Computed values

With transition-state theory on rev-vdW-DF2//r2SCAN+rVV10, we obtain for bis(ethylcyclopentadienyl)ruthenium adsorbed on a full inhibitor layer of butylphosphonic acid (bound by BuPO3H2 → PC4H10O3* + ½ H2; 5.4 per nm²), less one molecule per cell, on clean W(110) (10 Pa gas pressure, 1.48 nm² cell) (remark: not checked against measurements; the reference layer relaxed to a lower form; with estimated vibrations) a log10 of the equilibrium fractional coverage by the intact molecule, ignoring reactions (250 °C) of -10.4.
Calculations on a C atom (in C8H24N4Ta; bonded to 3 H and N; one of 8 alike) of reacted Ta(NMe2)5 (split into C8H24N4Ta (on O) and C2H6N (on Si)) on dried amorphous SiO2, with strained, exposed Si and 1.4 free OH per nm² (coverage 0.69 per nm²) with PBEsol ΔSCF on r2SCAN+rVV10 geometries (remark: its lab check passed, but had no case like this; one small patch, and a learned potential made the glass; the surface is metastable, as it has a lower form; other products may be lower) yield a core-level C 1s binding energy (from the vacuum level of the adsorbate-free surface, calibrated to one measured line) of 290.81 eV.